First-principles data

Calculations on an O atom (bonded to 2 In and 1 Zn at 2.06 to 2.12 Å) in amorphous In-Ga-Zn oxide (In:Ga:Zn = 2:1:1) (defect-free, quenched sample 6) with r2SCAN with semicore states (remark: such values missed their lab check; a learned potential made the glass) yield a ¹⁷O quadrupole coupling constant (C_Q) of -2.74 MHz.
Calculations on Ga on Sn's site in free-standing monolayer 1T-SnSe2 with dielectric-dependent range-separated hybrid r2SCAN (remark: one charge is never the lowest in HSE06 (negative U); such values missed their lab check) yield a trap level E_t − E_v (1+/0) of 1.33 eV, a trap depth E_c − E_t (1+/0) of 1.03 eV, a (+1/0) transition level referenced to vacuum of -5.71 eV, a trap level E_t − E_v (0/1−) of 0.95 eV, a trap depth E_c − E_t (0/1−) of 1.41 eV and a (0/-1) transition level referenced to vacuum of -6.10 eV.
Calculations on an In atom (bonded to 6 O; 3.23 Å from the defect) at interstitial H (charge -1; as H on metal; nearest metals Zn at 1.7 Å, In at 2.1 Å, Zn at 2.9 Å, Ga at 3.0 Å and In at 3.2 Å) in InGaZnO4 with an amorphous structure with HSE06 on r2SCAN geometries (remark: such values missed their lab check, which had only other elements; a learned potential made the glass; usually not the lowest form at this charge; includes a lasting rearrangement of the glass; the sign means little, as η is near 1) yield a quadrupole coupling constant C_Q of ¹¹⁵In of -116 MHz.
With HSE06 ΔSCF on r2SCAN+rVV10 geometries, we obtain for a Cl atom (in ClHHfO; bonded to Hf; accepting an H bond from O) of the adsorbed product of the step (O)2HfCl2* + H2O → (O)2HfCl(OH)* + HCl (earlier: HfCl4 binds at O-H and loses Cl as HCl, then the grafted group loses Cl as HCl to another O-H) on amorphous SiO2 with a surface OH density of 4.1 nm⁻² (surface coverage 0.69 nm⁻²) (remark: its lab check passed, but had no case like this; one small patch, and a learned potential made the glass; the surface is metastable, as it has a lower form; the product may have lower forms) a Cl 2p3/2 core ionization energy (relative to the vacuum level of the surface with no adsorbate, calibrated using one experimental peak) of 205.08 eV.
Calculations on a substitutional sulfur impurity next to interstitial hydrogen in c-elemental silicon (overall spin moment 0 μB when the defect charge is +1, 1 μB when it is 0) with HISS + one-dimensional multiphonon theory with HSE06 coupling (remark: depends on the cell's size; from an extrapolated curve; near or past the s-wave limit, so it only shows fast capture; such values missed their lab check badly, and real capture can be far faster) yield an electron-capture cross section of the +1 charge state at 300 K, direct multiphonon process of 1.7e-13 cm².
Calculations on the third transition state in the aqueous cleavage of the Si-N bond of Si(OH)3-NHSiH3 (a cluster model of silicon nitride) by NH2OH (by its O) (3 further explicit waters, etchant at 1 mol/L, associative path; at this point: Si-N breaks) with ωB97M-V/SMD//B3LYP-D4 yield a Wiberg bond order between the central Si and the leaving N of 0.18, an intrinsic atomic orbital (IAO) charge on the Si center of 1.89 e and an IAO charge on the leaving N of -0.98 e.
Calculations on the reaction [C4H10N]H* + HfCp(NMe2)3 → [C4H10N]Hf(C5H5)(NMe2)2* + HNMe2 (HfCp(NMe2)3 = (cyclopentadienyl)tris(dimethylamido)hafnium) at a full inhibitor layer of butylamine (bound by BuNH2 → C4H11N*; 1.7 per nm²), less one molecule per cell, on amorphous Si3N4 surface with 4.3 NH2 nm⁻² and 4.3 NH nm⁻² (surface cell area 1.16 nm²) with r2SCAN+rVV10 (remark: not checked against measurements; its edge-sharing tetrahedra may be unusually reactive; one patch of a glass that a learned potential made; the slab has a lower form) yield a transition-state energy referenced to the reactants at infinite separation of -0.51 eV, a ΔE‡ (from the adsorbed state) of 0.66 eV, an E(adsorbed products) − E(separated reactants) of -0.82 eV and an energy of the separated products relative to the separated reactants of -0.83 eV.
With PBEsol ΔSCF on r2SCAN+rVV10 geometries, we obtain for a Hf atom (in Br4Hf; bonded to 4 Br, and to 4 W of the surface) of reacted HfBr4 (split into Br2Hf (on W) and 2 × Br (on W)) on bare W(110) surface (surface coverage 0.88 nm⁻²) (remark: its lab check passed, but had no case like this; its calibration, in a metal, may not carry over; other products may be lower; less sure for a transition metal in a compound) a Hf 4f7/2 core-level binding energy (CLBE, Fermi-level reference, aligned to one measured peak) of 14.99 eV.
With r2SCAN meta-GGA, we obtain for Ag segregated at the Σ7 (321)[-111] symmetric tilt grain boundary in fcc Cu (one solute per 0.96 nm² of boundary area) (remark: not checked against measurements) a ΔE_seg,FS from substitutional bulk Cu, solute in as-cleaved position, negative if bound of -0.58 eV.
Calculations on gaseous SiF4(NHMe2) (name: (dimethylamine)tetrafluorosilicon) with ωB97M-V//ωB97X-D3(BJ) (remark: not checked against measurements; the ion is at best metastable; a dipole-bound anion wouldn't show in this basis) yield an adiabatic electron affinity (anion is a weakly bound complex of fragments) of -0.61 eV.
Calculations on the reaction [C2H3O2]* + Hf(NMe2)4 → NMe2* + [C2H3O2]Hf(NMe2)3* (Hf(NMe2)4 = tetrakis(dimethylamido)hafnium) at a full inhibitor layer of acetic acid (bound by AcOH → C2H3O2* + H*; 3.2 per nm²) on clean C54-TiSi2(001) surface (surface cell area 1.57 nm²) with optB88-vdW//r2SCAN+rVV10 (remark: not checked against measurements; the slab has a lower form) yield an E(adsorbed products) − E(separated reactants) of -0.52 eV.
With HSE06 hybrid DFT, we obtain for Cr on Al's site in α-Al2O3 (R-3c) (net spin 1 μB at charge +2 and 2 μB at charge +1) a configuration-coordinate difference ΔQ between the q = +2 and q = +1 equilibrium geometries of 1.31 amu^½ Å and a ΔR_max between charge states +2 and +1 of 0.16 Å.
Calculations on the gas-phase ligand-exchange reaction SiH(CH3)3 + BH3 → SiH2(CH3)2 + BH2CH3 with CCSD(T)//ωB97X-D3(BJ) (remark: not checked against measurements) yield a ΔH‡(298 K) relative to separated reactants on the singlet surface of 55.5 kJ mol⁻¹.
Calculations on a (001)-oriented TiO2/SiO2 superlattice in the rutile structure (alternating 3 and 1 cation planes, zero stress, space group Amm2, ideal rutile axes with a ≤ b) with DFT-LDA (remark: not checked against measurements) yield a unit cell parameter a of 4.450 Å, a lattice parameter b of 4.450 Å, a unit-cell edge length c of 2.874 Å, a V per formula unit of 28.46 Å^3 and a max. cell-angle deviation from 90° of 0.1 °.
Calculations on CF2 on C/Ru(0001) at an C precoverage of 3.9 atoms/nm² (supercell area of 1.02 nm²) with rev-vdW-DF2 (remark: the search may have missed a lower arrangement of the layer) yield an adsorbate net charge from Bader charge analysis of -0.41 e, an adsorption-induced work function change of 0.14 eV and an ω_max of the adsorbate (harmonic) of 1052 1/cm.
With RPBE + harmonic transition-state theory on rescaled r2SCAN geometries and vibrations, we obtain for migration of the boron interstitial in tetragonal copper dialuminide (#140) (along [001], the fastest diffusion direction) (remark: not checked against measurements) a log₁₀ D (D in m²/s) at 100 °C of -10.4, a log₁₀ D (D in m²/s) at 400 °C of -8.8, a log₁₀ D (D in m²/s) at 800 °C of -8.1, an Arrhenius activation energy E_a of diffusion at 400 °C of 0.27 eV and a log₁₀[D₀/(m² s⁻¹)] at 400 °C of -6.8.